When a complex of the Al vacancy and Ga at the Al position in wurtzite AlN in P63mc (charge 0, spin 3/2, about Cs symmetry, nucleus: Al with 4 N at 1.86 to 1.89 Å, 1.86 Å from the atom with the most spin, mean of 2 alike, the higher in isotropic coupling's size of 2 such) is calculated with HSE06 (remark: the isotropic part lacks core polarization), the principal ²⁷Al hyperfine value (smallest in size) is -7.82 MHz, the principal ²⁷Al hyperfine value (middle in size) is -8.93 MHz and the principal ²⁷Al hyperfine value (largest in size) is -9.04 MHz. We ran r²SCAN on H interstitial in amorphous Sn-Zn-O (Sn:Zn = 1:2) (charge +1, as a hydroxyl whose O is bonded to Zn at 2.07 Å, Sn at 2.17 Å, Zn at 2.27 Å, with the next O 1.96 Å from H) (remark: a learned potential made the glass; this method's wavenumbers just missed their lab check) and found that its harmonic O-H stretch wavenumber is 3443 cm-1, its O-H bond length is 0.982 Å and its Bader charge of H is 0.61 e. When Cd migration by the vacancy mechanism in RuSi in Pm-3m (on Ru's site, paired with a vacancy of Ru) is calculated with PBEsol on r²SCAN geometries (remark: the same calculation in r2SCAN missed its lab check; may not be converged with the cell's size), the activation energy of diffusion at a fixed vacancy concentration is 3.33 eV. When a Zn atom (bonded to 5 O at 1.93 to 2.29 Å) in amorphous ternary oxide containing gallium and zinc in a mole ratio of 1 to 1 (defect-free, quenched sample 5) is calculated with r²SCAN with semicore states (remark: such values missed their lab check; a learned potential made the glass; the sign means little, as η is near 1), the quadrupole coupling C_Q of ⁶⁷Zn is -22.8 MHz. When Cu at the Al position in AlGa3P4 in P-43m (an ordered alloy, in the growth that favours it most, with chemical potentials relative to the elements of -0.08 eV for Cu and -1.28 eV for Al) is calculated with r²SCAN with HSE06 band edges + a polaron self-interaction correction (remark: not checked against measurements), the formation energy with Fermi level at valence band top (charge -1) is 2.13 eV. When randomly placed Ge atoms on Al sites in Al in Fm-3m (25.0 per 100 lattice sites) is calculated with r²SCAN on PBEsol geometries, the density of states at the Fermi level is 0.39 states/(eV atom). We ran r²SCAN on a complex of the O interstitial and a C substitutional in diamond-cubic Ge in Fd-3m (at the measured lattice, charge 0, Cs symmetry, local vibrational mode: the 4th highest of 5) and found that its share of the mode's kinetic energy (on the defect's C) is 0.94, its share of the mode's kinetic energy (on a Ge 2.12 Å from the defect's C, the higher in share of 2 such) is 0.02, its share of the mode's kinetic energy (on a Ge 2.12 Å from the defect's C, the lower in share of 2 such) is 0.02 and its angle of the motion from a ⟨110⟩ direction (for the defect's C) is 0 degrees. We ran r²SCAN on a freestanding 0.73 nm thick membrane with (100) surface orientation, made of AlPt in P213 (6 atomic layers, both faces Al/Pt-terminated and cut 0.92 Å above the next Al/Pt layer, with 4.2 O atoms/nm² adsorbed in an ordered layer on the top face, 300 K, current along the more conductive in-plane <100> axis) (remark: not checked against measurements) and found that its ballistic conductance per width is 3.21 G₀/nm, its ballistic conductance per cross-sectional area is 0.340 ×10¹⁵ S/m², its ratio to the bulk's ballistic conductance per area is 1.68, its ratio to the bulk's conductivity (at the same constant relaxation time) is 1.08 and its ratio to the clean film's ballistic conductance (along the same crystal direction) is 0.718.